Computed values

compound; space group; theory; remark; result
Fe11 Si1 Y1; Pmma, No. 51; r2SCAN; the magnetic order is undecided; "largest atomic moment 2.82 μB; magnetisation 1.93 T; size of the spin polarisation at Fermi level 53 %; lead of parallel spins over the best other order 0.0 meV per magnetic atom"
Se16 Sn1 Tc1 Ti2 Zr4; C2/m, No. 12; r²SCAN+rVV10; the magnetic order is undecided; "largest atomic moment 2.03 μB; magnetisation 0.06 T; lead of parallel spins over the best other order -11 meV per magnetic atom"
Cr5 O12 Si2; P-1, No. 2; r²SCAN+U+rVV10; -; "largest atomic moment 2.44 μB; magnetisation 0.00 T; lead of parallel spins over the best other order -27 meV per magnetic atom"
MnFe3Co2Si2; R3m; r2SCAN; -; "largest atomic moment 2.82 μB; magnetisation 1.23 T; size of the spin polarisation at Fermi level 62 %; lead of parallel spins over the best other order 31 meV per magnetic atom"
Ag2 C16 Eu1 N12 Ni1; Pm, No. 6; r²SCAN+rVV10; the magnetic order is undecided; "largest atomic moment 6.65 μB; magnetisation 0.18 T; lead of parallel spins over the best other order 0.0 meV per magnetic atom"
NiTh2N3; Immm; r2SCAN; the magnetic order is undecided; "largest atomic moment 0.48 μB; magnetisation 0.00 T; size of the spin polarisation at Fermi level 0.00 %; lead of parallel spins over the best other order -1 meV per magnetic atom"
Ba32 Ga12 O1; P1, No. 1; r2SCAN; -; "largest atomic moment 0.34 μB; magnetisation 0.01 T; size of the spin polarisation at Fermi level 73 %"
Co1 N1 Ni6; R-3, No. 148; r2SCAN; -; "largest atomic moment 2.12 μB; magnetisation 0.00 T; size of the spin polarisation at Fermi level 0.00 %; lead of parallel spins over the best other order -18 meV per magnetic atom"